First-principles data

compound, symmetry, method, remark, result
tugarinovite (molybdenum dioxide), -, RPBE//rev-vdW-DF2, not checked against measurements, "harmonic-phonon reaction enthalpy for formation from solid Mo and O2 gas (298 K, 1 bar) -1.717 eV per atom"
scandium trifluoride (ScF3), No. 167, optB88-vdW//rev-vdW-DF2, not checked against measurements; has imaginary modes, "harmonic-phonon reaction enthalpy for formation from solid Sc and F2 gas (298 K, 1 bar) -4.137 eV per atom"
niobium diphosphide (NbP2), No. 12, rev-vdW-DF2, not checked against measurements, enthalpy of formation at 298 K from solid Nb and black phosphorus (harmonic approximation) -0.743 eV per atom
ε-HfH2, I4/mmm, RPBE//rev-vdW-DF2, not checked against measurements, "harmonic-phonon reaction enthalpy for formation from solid Hf and H2 gas (298 K, 1 bar) -0.342 eV per atom"